First-principles data

the reaction CHOH* → HCO* + H* on Ru(10-15)
functional: r²SCAN+rVV10//rev-vdW-DF2
remark: the same calculation in rev-vdW-DF2 missed its lab check
activation barrier from the adsorbed reactant: 0.67 eV

gas-phase reaction GeHBr3 → GeHBr2 + Br
functional: a collision-limit estimate on PBE0-D3(BJ)
remark: not checked against measurements
log10 of an upper bound on the high-pressure rate constant in s⁻¹ (200 °C): -17.2
log10 of an upper bound on the high-pressure rate constant in s⁻¹ (300 °C): -11.2
log10 of an upper bound on the high-pressure rate constant in s⁻¹ (400 °C): -6.9

alpha-alumina, H–C complex (H_{i}–C_{Al}), charge +1, spin 1/2, about C1 symmetry, nucleus: C with 3 O at 1.38 to 1.40 Å, part of the defect and with the most spin
functional: HSE06
remark: this charge is never the stable one
principal ¹³C hyperfine value (smallest in size): 343 MHz
principal ¹³C hyperfine value (middle in size): 343 MHz
principal ¹³C hyperfine value (largest in size): 578 MHz
core-polarization part of the isotropic ¹³C hyperfine coupling: -84.5 MHz

single platinum atom on the (111) face of copper, without surface reaction
functional: r²SCAN+rVV10
remark: this method missed its lab check
binding energy against the free atom (positive if bound): 4.73 eV

LiPt2 (Fd-3m), r2SCAN structure
functional: r²SCAN
mean Fermi velocity: 8.39 ×10⁵ m/s

polar Pca2₁ ZrO2 containing Sm on 6.25% of cation sites together with compensating O-site vacancies on 1.56% of O sites, unstressed, disorder represented by a single Zr30Sm2O63 quasirandom cell
functional: r²SCAN+rVV10
remark: not checked against measurements
mean optical permittivity: 5.00

hydroxylated MgO(111), with 13.1 bridging OH per nm², adsorbed product of the step OH* + CF3COOH → O2CCF3* + H2O, coverage 1.09 per nm²
functional: r²SCAN on r²SCAN+rVV10 geometries
remark: the product may have lower forms
shift of the vacuum level by the adsorbate (relative to the adsorbate-free surface): 1.52 eV

formation of Ta((CH3)3CNH)(N(CH3)2)3(NH2NH) from Ta((CH3)3CN)(N(CH3)2)3 and N2H4 in the gas phase
functional: ωB97M-V//ωB97X-D3(BJ)
remark: not checked against measurements
activation enthalpy at 298 K (from separated reactants, singlet path): 49.3 kJ/mol

(101)-oriented α-cristobalite SiO2 with 4.9 single surface silanol groups per square nanometer, etch step (*O)2GeF2 + HCl(g) → (*O)GeClF2 + *OH (HCl breaking the Ge-O back bond; once the site has reacted with 1 HF; Ge in place of the reacting Si atom), 1.63 nm² surface cell
functional: r²SCAN+rVV10
highest occupied level of the slab (before the step, relative to vacuum): -8.33 eV
lowest unoccupied level of the slab (before the step, relative to vacuum): -2.11 eV
change in the cell's outward dipole (with the products adsorbed, from the surface before the step): 0.34 e Å

reaction 2 Rh(Me-amd)(CO)2(g) + 9 AlH3(N(CH3)3)(g) → Rh2Al9(s) + 2 CH3NC(CH3)NCH2(g) + 9 N(CH3)3(g) + 4 CO(g) + 29/2 H2(g), Me-amd: N,N'-dimethylacetamidinate
functional: CCSD(T) with measured sublimation enthalpies and rev-vdW-DF2's formation energy of the solid
reaction enthalpy at 298 K: -1.36 eV

sulfur atom replacing aluminum at the Σ3 [1-10](111) symmetric tilt grain boundary in RuAl of CsCl type, solute coverage of one atom per 0.62 nm²
functional: r²SCAN
remark: not checked against measurements; the fracture surfaces are metastable
Rice-Wang change in the work of separation per solute atom (negative if embrittling) (solute left where the cleavage finds it): -1.38 eV
change in the work of separation per area (solute left where the cleavage finds it): -0.36 J/m²
free-surface segregation energy from a substitutional site in bulk RuAl (negative if bound) (solute left where the cleavage finds it): -1.90 eV

missing O atom with N added, near the boundary of amorphous HfO2 on amorphous InGaZn4O7, 1.0 Å deep in a-HfO2, measured from interface 1
functional: HSE06
remark: one site in one model; shallow levels aren't counted; a nearby site is lower; a lower state of another sort isn't counted; includes a wider rearrangement of the stack
stable charge with the Fermi level at the VBM of amorphous InGaZn4O7: 3 e
stable charge with the Fermi level at the CBM of amorphous InGaZn4O7: -1 e

Ru(CO)2⁻ + CO dissociation channel of gas-phase Ru(CO)3⁻
functional: ωB97M-V//ωB97X-D3(BJ)
remark: not checked against measurements
dissociation energy at 0 K: 1.93 eV

second TS in the aqueous Ga-P bond-breaking reaction between HF and the GaCl2(H2O)-PH2 cluster model of GaP, 3 further explicit waters, etchant at 1 mol/L, a path on which the metal first binds the new group; at this point: H transfer
functional: B3LYP-D4/C-PCM
Ga-P distance (bond to the leaving group): 2.352 Å
magnitude of the imaginary frequency: 964 cm-1

H-covered silicon (001) surface with 2×1 periodicity, apart from the reaction site, containing one subsurface P atom just under the reaction site, reaction SiH2Cl2(g) → SiH2Cl* + Cl* (dissociative adsorption) at the two atoms of one dimer (bare Si and bare Si), 2.36 nm² surface cell
functional: HSE06-D3(BJ)//r²SCAN+rVV10
remark: not checked against measurements; its electronic state is in doubt
reaction energy (from the separated reactants to the product): -1.66 eV

a Si dangling bond (backed by two O and one Si) near the interface of SiO2 on Si(001) (model 2), 0.9 Å into the amorphous SiO2 from interface 1
functional: HSE06
remark: one site in one model; one charge is only metastable; a nearby site is lower; a lower state of another sort isn't counted; this method missed its lab check
vertical level above valence band of Si (charge -1 to 0): 0.62 eV
relaxation energy after the vertical transition (charge -1 to 0): 0.69 eV
mass-weighted displacement ΔQ between the charge states (0/-1): 3.2 amu^½ Å